Computed values

DFT (LDA) gives a thin film exposing the (001) face of Ir2ZrSi (thickness ≈ 10 Å, indices referred to the ordered cell, Ru substituted for the outermost Ir) an electron work function of 4.04 eV.